Computed values

r²SCAN run on Mg3N2 [Ia-3], temperature: 300 finished: max. principal κL (300 K, BTE, r2SCAN) = 14.47 W/(m·K), direction-averaged phonon thermal conductivity of the isotopically pure crystal at room temperature from the Boltzmann transport equation with r2SCAN = 14.93 W/(m·K), 4-phonon to total scattering rate ratio for heat-carrying modes (phonon BTE, r2SCAN, 300 K) = 1.7 %, κ-weighted median phonon MFP (r2SCAN, BTE, 300 K) = 68.8 nm, lattice thermal conductivity along the a axis at room temperature from the Boltzmann transport equation with r2SCAN = 14.47 W/(m·K), lattice contribution to the thermal conductivity along b at room temperature (Boltzmann transport, r2SCAN meta-GGA) = 14.47 W/(m·K)
r²SCAN+rVV10 run on cesium tantalum telluride (Cs₃TaTe₄) [No. 62], temperature: 300 finished: lattice thermal conductivity along the c axis at room temperature (BTE, r2SCAN) = 0.17 W/(m·K)